First-principles data

Within HISS, V_O + H near the interface of a-SiO2 on a-InGaZnO4 (at a depth of 0.7 Å in amorphous InGaZnO4 from interface 2) (remark: one site in one model; shallow levels aren't counted; the passivant doesn't stay bonded at the defect; includes a wider rearrangement of the stack; its depth differs with its charge) is found to have a stable charge with the Fermi level at the VBM of amorphous InGaZnO4 of 3 e and a stable charge with the Fermi level at the CBM of amorphous InGaZnO4 of 1 e.